Computed values

PtPd6Cu (space group P4/mmm) by PET-OMat-S (machine-learned potential) => bulk modulus B 172 GPa